Simulation summary

| Formula | Symmetry | Functional | Result |
|---|---|---|---|
| Be$_3$Ge$_3$Mn$_4$O$_{12}$S | #218 | r2SCAN+U | rms displacement along one axis at 0 K (Be) 0.059 Å; rms displacement along one axis at 0 K (Mn) 0.045 Å; rms displacement along one axis at 0 K (Ge) 0.036 Å; rms displacement along one axis at 0 K (O) 0.057 Å; rms displacement along one axis at 0 K (S) 0.052 Å |
| F$_6$Rb$_2$Rh | #164 | r2SCAN meta-GGA | rms displacement along one axis at 0 K (Rb) 0.052 Å; rms displacement along one axis at 0 K (Rh) 0.039 Å; rms displacement along one axis at 0 K (F) 0.071 Å |
| Ag$_2$F$_8$Zn | #14 | r2SCAN meta-GGA | rms displacement along one axis at 0 K (Ag) 0.040 Å; rms displacement along one axis at 0 K (Zn) 0.045 Å; rms displacement along one axis at 0 K (F) 0.069 Å |
| tetragonal AsCaFFe | - | r2SCAN meta-GGA | rms displacement along one axis at 0 K (Ca) 0.051 Å; rms displacement along one axis at 0 K (Fe) 0.044 Å; rms displacement along one axis at 0 K (As) 0.041 Å; rms displacement along one axis at 0 K (F) 0.061 Å |
| Ba2Pd(PO4)2 | C2/m | r2SCAN meta-GGA | rms displacement along one axis at 0 K (Ba) 0.037 Å; rms displacement along one axis at 0 K (Pd) 0.035 Å; rms displacement along one axis at 0 K (P) 0.042 Å; rms displacement along one axis at 0 K (O) 0.060 Å |
| Ag$_4$O$_5$Te | #87 | r2SCAN meta-GGA | rms displacement along one axis at 0 K (Ag) 0.045 Å; rms displacement along one axis at 0 K (Te) 0.030 Å; rms displacement along one axis at 0 K (O) 0.064 Å |
| CuF$_{20}$Sb$_2$Xe$_4$ | #82 | r2SCAN+rVV10 | rms displacement along one axis at 0 K (Cu) 0.047 Å; rms displacement along one axis at 0 K (Sb) 0.045 Å; rms displacement along one axis at 0 K (Xe) 0.046 Å; rms displacement along one axis at 0 K (F) 0.080 Å |
| BaCuNa$_2$O$_8$V$_2$ | #15 | r2SCAN meta-GGA | rms displacement along one axis at 0 K (Na) 0.068 Å; rms displacement along one axis at 0 K (Ba) 0.039 Å; rms displacement along one axis at 0 K (Cu) 0.043 Å; rms displacement along one axis at 0 K (V) 0.039 Å; rms displacement along one axis at 0 K (O) 0.063 Å |
| La$_2$O$_5$Si | #15 | r2SCAN meta-GGA | rms displacement along one axis at 0 K (La) 0.035 Å; rms displacement along one axis at 0 K (Si) 0.043 Å; rms displacement along one axis at 0 K (O) 0.063 Å |
| CoSc | #221 | r2SCAN meta-GGA | rms displacement along one axis at 0 K (Sc) 0.044 Å; rms displacement along one axis at 0 K (Co) 0.043 Å |
| O$_{25}$P$_6$Si$_5$ | #148 | r2SCAN meta-GGA | rms displacement along one axis at 0 K (Si) 0.040 Å; rms displacement along one axis at 0 K (P) 0.037 Å; rms displacement along one axis at 0 K (O) 0.054 Å |
| Sr6TiRu2O12 | C2/m | r2SCAN meta-GGA | rms displacement along one axis at 0 K (Sr) 0.040 Å; rms displacement along one axis at 0 K (Ti) 0.038 Å; rms displacement along one axis at 0 K (Ru) 0.029 Å; rms displacement along one axis at 0 K (O) 0.060 Å |